Simulation summary

Q: What does r2SCAN give for the interstitial-interstitial N–O complex in Co in Fm$\bar{3}$m (108-site supercell, 2.54 Å apart, sharing 2 host neighbours, N beside 6 Co, O beside 6 Co)?
A: The magnetic moment of N is 0.01 μB and the magnetic moment of O is 0.20 μB.